DFT results

Within r2SCAN ΔSCF on r2SCAN+rVV10 geometries, a surface Ti atom (bonded to 5 N, and to O of the adsorbate; 0.1 Å below the adsorbate-free surface's top heavy atom; one of 4 alike) beside the adsorbed product of the step CCTBA → CO* + C11H10Co2O5* (CCTBA dissociates at its Co-C bond) on bare TiN (100) substrate (surface concentration Γ = 0.86 nm⁻²) (remark: its lab check passed, but had no case like this; its calibration, in a metal, may not carry over; the product may have lower forms) is found to have a Ti 2p3/2 binding energy (referenced to the Fermi level, calibrated to one measured line) of 455.01 eV.